Within DFT-r2SCAN, V_O + 2 F near the a-SiO₂/a-InGaZnO₄ interface (at a depth of 1.6 Å in amorphous SiO₂ from interface 1) (remark: one site in one model; includes a wider rearrangement of the stack; not checked against measurements) is found to have an energy gained by binding 2 separate interstitial F atoms from 3.8 Å into a-SiO₂ (positive if bound), E_F at the top of the a-InGaZnO₄ valence band of 3.30 eV.